DFT results

* CsPtO2 in Cmcm: r²SCAN+rVV10 dNN(Pt–O) 1.96 Å, dNN(Cs–O) 2.98 Å
* C15H10Br2O in P-1: r²SCAN+rVV10 hole eff. mass (13° from c) 1.2 m_e, hole band mass in a direction inclined at 23° to [100] 8.6 m_e, effective hole mass at 23 degrees from the direction perpendicular to the a–c plane 44 m_e
* In₂Pt₂Rh₄B in I4/mmm, No. 139: r²SCAN density of states at the Fermi level with spin-orbit coupling 0.83 per eV per atom
* K₃TeS₂ in P6̄2m, No. 189: r²SCAN+rVV10 shifted to the HSE06 gap calculated offset of the absorption onset above the band gap 1.56 eV, direct absorption edge (α = 10 μm⁻¹) 2.69 eV, absorption coefficient at 589 nm from direct transitions 0.089 per μm, theoretical maximum power conversion efficiency of a 0.5 μm thick solar cell from direct absorption 4.4 %
* Pd₂Mn in C2/m, No. 12: r²SCAN C46 -6.9 GPa
* Sr3Bi2O in Cmcm: r²SCAN+rVV10 L* 67, CIELAB a* (+ red, − green) -2, b* coordinate in CIELAB colour space 20, CIELAB chroma C* 21
* Ag2HfF7 in C2/c: r²SCAN shifted to the HSE06 gap RI (long-wavelength limit) 2.67, high-frequency dielectric constant 7.11, index of refraction at 589 nm 1.44, optical birefringence (λ → ∞) 2.090, birefringence at a wavelength of 589 nm 0.842, direct absorption edge (α = 1 μm⁻¹) 0.93 eV
* C₁₂H₈CuN₄S₂ in C2/c, No. 15: r²SCAN+rVV10 electron DOS effective mass 13 m_e, conduction-band effective DOS at 300 K 1.1e+21 per cm³, energy separation to the next conduction band of the same spin 0.00 eV, energy separation to the opposite-spin conduction band minimum 0.77 eV, effective mass of holes 12 m_e, m*_DOS,h 11 m_e
* La3NiAu in C2/m: r²SCAN plasma frequency 2.17 eV, Fermi velocity vF (rms) 2.63 ×10⁵ m/s, figure of merit ρ0λ 29.9 ×10⁻¹⁶ Ω m², minimum plasma frequency 1.86 eV, ħω_p (max) 2.45 eV, ρλ product along the best axis 23.2 ×10⁻¹⁶ Ω m²
* RhKHF₆ in P1, No. 1: r²SCAN calculated VBM–CBM gap 0.6 eV
* Ni₉Zr₂Ge in P4/mmm, No. 123: r²SCAN plasma frequency 2.11 eV, Fermi velocity vF (rms) 3.58 ×10⁵ m/s, figure of merit ρ0λ 40.8 ×10⁻¹⁶ Ω m², minimum plasma frequency 1.62 eV, ħω_p (max) 2.32 eV, ρλ product along the best axis 32.5 ×10⁻¹⁶ Ω m²
* Cd₄AuRhLa₂ in Amm2, No. 38: r²SCAN dNN(La–Rh) 2.58 Å, dNN(Rh–Cd) 2.83 Å, dNN(Au–Cd) 2.88 Å, dNN(La–Au) 2.93 Å
* LaMnSb2 in P4/nmm: r²SCAN+rVV10 Mn-projected spin moment magnitude from a calculation with spin-orbit coupling 4.15 μ_B
* In₃ZrY₂ in P4/mmm, No. 123: r²SCAN avg. Bader charge (Y) 1.28 e, avg. Bader charge (Zr) 0.91 e, avg. Bader charge (In) -1.16 e
* KNdC₂O₆ in Pmn2₁, No. 31: HSE (remark: 4f levels left out) calculated min. direct gap 6.47 eV
* Ga₁₂NiY₄ in Im3̄m, No. 229: r²SCAN C11 159 GPa, C12 47.7 GPa, C44 59.7 GPa